Calculated properties

amorphous SiO₂ with 4.1×10¹⁴ OH/cm², reaction [C4H12NSi]* + Mo(PhEt)2 → [C4H12NSi]Mo(PhEt)* + PhEt (Mo(PhEt)2 = bis(ethylbenzene)molybdenum) at a full inhibitor layer of bis(dimethylamino)dimethylsilane (bound by SiMe2(NMe2)2 + H* → SiC4H12N* + C2H7N; 2.1 per nm²), less one molecule per cell,, 10 Pa gas pressure, 1.45 nm² cell by transition-state theory on ωB97M-V//r²SCAN+rVV10 (remark: not checked against measurements; a lower path may exist; from a constrained structure, not a true saddle; one patch of a glass that a learned potential made; the reference layer relaxed to a lower form; the slab has a lower form; with estimated vibrations) => log10(net TOF / s⁻¹) at 150 °C, without competing reactions -22.0, log10(net TOF / s⁻¹) at 250 °C, without competing reactions -18.1, log10(net TOF / s⁻¹) at 350 °C, without competing reactions -15.5
fluorinated monoclinic HfO₂(-111) at a coverage of 18.3 F nm⁻², one impact of a neutral 35 eV Ar atom, incident along the normal, aimed at a point 0.1 Å from the highest Hf atom, on a line that passes 0.54 Å from F 1.8 Å above the top and 0.10 Å from Hf at the top, slab at 0 K, at the moment of the greatest force on the projectile by r²SCAN molecular dynamics (remark: one trajectory, not a mean) => force experienced by the projectile 35.5 eV/Å, projectile–nearest F distance 1.49 Å, depth of the incident particle beneath the highest host atom (negative when above) -2.77 Å, instantaneous projectile kinetic energy 15.08 eV
Gd-doped wurtzite AlN with Gd on 16.7% of cation sites, zero stress, single Al₄₀Gd₈N₄₈ SQS, lowest-energy unconstrained switching path found, 48 f.u. reversed by PBEsol (remark: not checked against measurements) => transition-state energy for polarization switching, relative to the initial polar state 62.1 meV per formula unit
(10-14)-oriented MgCl₂ surface, reaction Mg* + 2 Cl* + 2 pyridine(g) → Mg vacancy + MgCl2(py)2(g) (py = pyridine) at a top Mg atom (originally bonded to 5 Cl), surface area of 1.56 nm² per cell by ωB97M-V//r²SCAN+rVV10 (remark: not checked against measurements) => total reaction energy per atom removed 0.71 eV
Al₂Cu [I4/mcm, #140] by RPBE on rescaled r²SCAN geometries => bulk electronic density of states at EF 0.335 states/(eV atom)
elementary reaction MoO₂Cl₂* → MoO₂Cl* + Cl* on Si-terminated MoSi₂(112) (tetragonal phase) at a preadsorbed Si coverage of 16.9 nm⁻², in-plane cell area 1.24 nm² by harmonic transition-state theory on optB88-vdW//rev-vdW-DF2 (remark: the same calculation in rev-vdW-DF2 missed its lab check on clean surfaces' barriers; the surface itself rearranges; the layer rearranges into a lower form than its reference; the layer has a lower arrangement that the search missed; counts from the reactant's rearranged layer; may be too fast, as any rise to the separated fragments isn't counted) => log10 of the rate constant of the forward reaction in s⁻¹ at 200 °C 9.0, log10 of the rate constant of the forward reaction in s⁻¹ at 300 °C 9.6, log10 of the rate constant of the forward reaction in s⁻¹ at 400 °C 10.1
B–Sc pair (neutral atoms, isolated), lowest-energy state found, classical scattering from the repulsive branch, as a function of c.m. collision energy by scalar-relativistic CCSD(T) (remark: not checked against measurements) => elastic momentum-transfer cross section Qm at 100 eV 1.89 Å², elastic momentum-transfer cross section Qm at 300 eV 1.03 Å², elastic momentum-transfer cross section Qm at 1000 eV 0.415 Å², elastic momentum-transfer cross section Qm at 3000 eV 0.159 Å²
conversion of adsorbed MoO₂(CH₃)Cl and adsorbed hydrogen into adsorbed MoO₂Cl and adsorbed CH₄ on Mo(111) by harmonic transition-state theory on RPBE//rev-vdW-DF2 => base-10 logarithm of the per-site forward rate constant in s⁻¹ at 200 °C and unit coverages 5.7, base-10 logarithm of the per-site forward rate constant in s⁻¹ at 300 °C and unit coverages 7.1, base-10 logarithm of the per-site forward rate constant in s⁻¹ at 400 °C and unit coverages 8.1, 300 °C reverse rate constant per site at unit coverages, log10(k/s⁻¹) 3.0
gas-phase dissociative ionization e⁻ + InCl2(StBu) → InCl(StBu) + Cl⁺ + 2 e⁻ by B2GP-PLYP-D3(BJ)//ωB97X-D3(BJ) (remark: not checked against measurements) => Eth (thermochemical, 0 K) 16.64 eV
W3 cluster adsorbed on the bare (100) surface of distorted cubic TaN, lowest total energy among the structures sampled, no cluster-surface reaction by RPBE (remark: the same calculation in r2SCAN+rVV10 missed its lab check; rests on an intact structure that is metastable against reacting with the surface; a soft, vacancy-free slab, unlike the real crystal) => energy gain per atom on clustering of isolated adatoms (positive if clustering is favorable) 1.26 eV, E_(N−1) + E1 − EN (adsorbed clusters and isolated adatom) 1.92 eV, per-atom energy with the bulk metal as zero 2.67 eV, cluster binding energy per atom with respect to atoms in vacuum (> 0 if bound) 4.99 eV
amorphous 5:1:3 indium-gallium-zinc oxide, Zn atom (bonded to 4 O; 3.63 Å from the defect) at an O vacancy holding two H (charge 0; as two H on metals; the missing O was bonded to 3 In and 1 Ga; nearest metals Ga at 1.9 Å, In at 2.3 Å, In at 2.3 Å, In at 2.4 Å and In at 3.5 Å) by r2SCAN (remark: not checked against measurements; a learned potential made the glass; with the core hole its sign may differ) => initial-state Zn 1s core-level shift (CLS) from the mean Zn binding energy in the defect-free film 0.30 eV, initial-state zinc 1s core-electron binding energy minus that of the same atom without the defect -0.01 eV
amorphous In-Ga-Zn oxide (In:Ga:Zn = 2:2:1), H atom (of a hydroxyl; nearest O at 0.997 and 1.73 Å; its O has Ga at 1.87 Å (which has 4 O), Ga at 2.05 Å (5 O)) at interstitial H (charge +1; as a hydroxyl; nearest metals Ga at 2.2 Å, Ga at 2.5 Å, Ga at 2.7 Å, In at 2.8 Å and Ga at 3.3 Å) by HSE06 on r²SCAN geometries (remark: such values missed their lab check, which had only other elements; a learned potential made the glass) => ²H NMR quadrupolar coupling parameter C_Q 0.206 MHz, quadrupolar asymmetry 0.08